{"compound": "beta-Ga2O3", "space_group": "C2/m", "system": "zinc-vacancy pair (Zn_{Ga}–V_{O}), charge 0, spin 1/2, on the O site with 3 Ga at a mean 1.91 Å and the Ga site with 6 O at a mean 2.00 Å, about C1 symmetry, nucleus: O with 4 Ga at 1.88 to 2.07 Å, 1.88 Å from the atom with the most spin", "method": "HSE06 hybrid DFT", "remark": "this charge is never the stable one", "¹⁷O isotropic hyperfine coupling constant [MHz]": -36.3, "¹⁷O dipolar hyperfine coupling T (A∥ = a_iso + 2T) [MHz]": -6.67, "¹⁷O CQ [MHz]": -2.48, "EFG asymmetry parameter η": 0.05, "Voronoi spin population of the atom [electrons]": 0.041, "PAW-sphere s spin population of the atom [electrons]": 0.004}
{"compound": "a-InZnO (In:Zn = 1:3)", "system": "O atom (bonded to 1 In and 3 Zn at 1.97 to 2.24 Å), sample 6, generated by quenching, no defect introduced", "method": "LAK on r2SCAN geometries", "remark": "such values missed their lab check; a learned potential made the glass", "¹⁷O NMR quadrupolar coupling parameter C_Q [MHz]": -2.24}
{"compound": "SiO2 on the polar faces of GaN", "system": "O atom (bonded to 1 H at 0.97 Å, 1 Si at 1.69 Å and 1 Ga at 1.95 Å; bonded to the added H; 2.9 Å into the amorphous SiO2 from the interface at the N face (000-1) of GaN) at interstitial H (charge +1; 3.4 Å into the amorphous SiO2 from the interface at the N face (000-1) of GaN) in a stack", "method": "r2SCAN ΔSCF on HSE06 geometries", "remark": "atoms' shifts narrowly missed their lab check; one small model of the interface", "O 1s core-level shift with respect to the mean binding energy in the interior of a-SiO2 without the defect [eV]": 2.21}
{"compound": "F-covered amorphous Al2O3 (7.2 F atoms/nm²)", "system": "ligand transfer F* + NbCl5 → Cl* + NbFCl4, which hands Cl to a top Al atom (originally bonded to 2 O and 2 F), surface unit cell of 1.11 nm²", "method": "transition-state theory on RPBE//r2SCAN+rVV10", "remark": "r2SCAN+rVV10 missed its lab check on barriers; a higher saddle may lie on the way; one patch of a glass that a learned potential made; the surface is metastable, as it has a lower form", "lg(r/s⁻¹) per free surface site at 250 °C, starting from the gas at a pressure of 1 Torr": -6.4, "lg(r/s⁻¹) per free surface site at 350 °C, starting from the gas at a pressure of 1 Torr": -5.4}
{"compound": "Hf at the Cu(111)‖3C-SiC(111) coincidence interface, SiC being Si-terminated", "system": "substituting on the most compressed Cu site, one solute atom per 0.72 nm², matched at 13:9 surface cells, rotated by 13.9°, SiC strained by -1.4% and -1.4%", "method": "r2SCAN meta-GGA", "remark": "not checked against measurements; an idealized interface, with no sites tried inside the SiC", "segregation energy from substitutional solution in bulk copper (negative when the solute is bound) [eV]": -0.02}
{"compound": "amorphous InGaZnO_x (In/Ga/Zn molar ratio 10/1/1)", "system": "O atom (bonded to 2 In and 1 Ga; 2.63 Å from the defect) at an O vacancy with one H 2.3 Å away (charge -1; as H on metal; the missing O was bonded to 3 In; the metals nearest to the vacant site are In at 1.5 Å, In at 1.9 Å, In at 2.3 Å, In at 3.1 Å and In at 3.5 Å)", "method": "r2SCAN meta-GGA", "remark": "not checked against measurements; a learned potential made the glass; it may ionize in a larger cell; metals trap two of the electrons, and in HSE06 such forms are almost never as stable as charge +1; without the cell's charged background, about 0.2 eV higher per unit of positive charge; with the core hole its sign may differ", "O 1s BE shift (initial state only) vs. mean O BE of the defect-free film [eV]": -0.31, "initial-state chemical shift of the O 1s XPS binding energy from the same atom's defect-free value [eV]": -0.35}
{"compound": "restructured, hydroxylated tetragonal-phase SrTiO3(001) slab, SrO-terminated, with OH bridging pairs of Sr and lattice OH, 6.6 OH per square nanometre swapped for F", "system": "surface unit cell of 1.21 nm²", "method": "HSE06//r2SCAN+rVV10", "ΔE_vac vs. the unmodified surface (referenced to the potential deep in the slab) [eV]": 1.55}
{"compound": "Pca2₁ HfO2 with 3.12% Be on cation sites, compensated by vacancies on 1.56% of O sites", "system": "(001) film, -2% biaxial strain, Hf31BeO63 SQS cell, homogeneous polarization switching with polar and spacer layers interchanged", "method": "r2SCAN+rVV10", "remark": "not checked against measurements", "ΔEsw (switching barrier) [meV per formula unit]": 63.9, "E_reversed − E_initial (dopants fixed in place) [meV per formula unit]": -9.7, "spontaneous polarization Ps (half the switched charge along c) [μC/cm2]": 53.1}
{"compound": "β-Si3N4(0001) with 6.0 NH2 and 6.0 NH per nm²", "system": "band of the antisymmetric Ru-C stretch of CH bonded to two C and Ru (mixed with the skeletal bend at CH bonded to two C and Ru; one mode per cell) at the reacting site after the step Ru(chd)(CO)3 → Ru(chd)(CO)2* + CO (chd = 1,3-cyclohexadiene), 1.5 nm² cell", "method": "r2SCAN+rVV10", "remark": "the product may have lower forms", "bond length averaged over the stretching bonds [Å]": 2.200, "bond-projected interatomic force constant in Cartesian coordinates [eV/Å²]": 4.8, "contribution of the assigned motion to the band [%]": 52}
{"compound": "gas-phase reaction GaCl3(py) → GaCl3 + pyridine", "system": "py: pyridine", "method": "a collision-limit estimate on ωB97M-V//PBE0-D3(BJ)", "remark": "not checked against measurements", "upper bound on log10(k∞/s⁻¹) at 200 °C": 2.3}
{"compound": "fluorinated wurtzite ZnO(10-10) slab, 11.9 F per nm²", "system": "Cl atom (bonded to Hf; Cl-Hf 2.41 Å) of intact adsorbed HfCl4, surface coverage 0.75 nm⁻²", "method": "PBEsol ΔSCF on r2SCAN+rVV10 geometries", "remark": "not checked against measurements; the surface is metastable, as it has a lower form; at best metastable, as a reacted form is lower; a bond of the surface opens", "Cl 2p3/2 core-electron binding energy shift (ΔCEBE) relative to Cl bound to Hf in an isolated HfCl4 molecule [eV]": -0.65}
{"compound": "Si0.5Ge0.5(100)-(2×1), with one Cl on each dimer atom", "system": "etch step (*Si)SiCl3 + Cl(g) → *Si• + SiCl4(g) (Cl• breaking the last Si-Si back bond; once the site has reacted with 2 Cl2), at a site where one Si atom starts bonded to Cl at 2.05, Cl at 2.06, Cl at 2.06, Si at 2.46 Å, 1.22 nm² cell", "method": "rev-vdW-DF2//r2SCAN+rVV10", "remark": "not checked against measurements; includes the strain of a crowded layer; one random arrangement of the alloy", "desorption energy of the product molecule [eV]": 0.30}
{"compound": "SiOCN (amorphous, 11 at% H, model formula Si40O40N18C10H14)", "system": "reaction Si-N + CH3OH → Si-OCH3 + H-N of one molecule with one Si-N bond, for one 1.72 Å bond between the attacked Si (bound to 1 O, 3 N) and the leaving N (bound to 1 H, 2 Si, at 116° and 116° to the bond), selected for a low-energy transition state", "method": "PBE0-D3(BJ) on r2SCAN+rVV10 geometries", "remark": "not checked against measurements; the glass is a bond-switching model", "pre-reactive complex energy relative to the separated reactants (free molecule and empty glass) [eV]": -0.99}
{"compound": "a-SiOₓ (x = 1.75, Si40O70 model)", "system": "reaction Si-O + HBr → Si-Br + H-O of one molecule with one Si-O bond, representative scissile bond of 1.62 Å, attacked Si center 4-fold coordinated by O, departing O 2-fold by Si with a bond angle of 127°", "method": "rev-vdW-DF2 on r2SCAN+rVV10 geometries", "remark": "not checked against measurements; the glass is a bond-switching model", "pre-reactive complex energy relative to the separated reactants (free molecule and empty glass) [eV]": -0.05}
{"compound": "single Mn atom adsorbed at the B step edge (triangular microfacet) of Ag(111)", "method": "RPBE", "adsorption energy difference between the foot of the step and the terrace (step minus terrace, negative if the step is favored) [eV]": -0.485}
{"compound": "adsorbate-free IrO2(110)", "system": "recoil ejection of O from the surface, T = 0 K, cell area A = 1.20 nm², outward recoil ⊥ surface, outermost O bound to 2 substrate Ir atoms", "method": "r2SCAN molecular dynamics", "remark": "not checked against measurements; r2SCAN probably overstates the slab's magnetism", "estimated final outward KE of ejected O following a recoil of 5.914 eV [eV]": 0.16, "estimated final outward KE of ejected O following a recoil of 8.132 eV [eV]": 2.44}